Within GGA-PBEsol, La2FeAlO6 [R-3] ((0001) biaxial strain, ε∥ = +3%, ε⊥ = 0) is found to have a mean distance to the nearest neighbour of 2.038 Å, a shortest distance from La to its first shell of neighbours of 2.472 Å and a longest distance from La to its first shell of neighbours of 3.053 Å.

PdNi6Cu2Sn3 [P-3m1] (-4.5% biaxial strain in the (0001) plane) was studied in r2SCAN+rVV10, where its calculated band gap equals 0.0 eV.